{"formula": "monoclinic MoTi3S6Se2", "sg": "#12", "xc": "r2SCAN meta-GGA", "mean distance from the Ti site to its 6 nearest neighbours [Å]": 2.456}
{"formula": "tetragonal Sc4SiGeO10", "sg": "#119", "case": "+1.5% shear strain between [110] and [001]", "xc": "HSE06 hybrid DFT", "computed smallest direct gap [eV]": 4.631, "energy relative to the unstrained cell [meV/atom]": 0.805, "shear stress [GPa]": 1.339}
{"formula": "Cd4SSe3", "sg": "Pmm2", "xc": "r2SCAN meta-GGA", "mean electron mass [electron masses]": 0.11}
{"formula": "1T-Nb2CS2", "xc": "HSEsol", "density of states within about 0.2 eV of the Fermi level [states/eV per atom]": 0.235}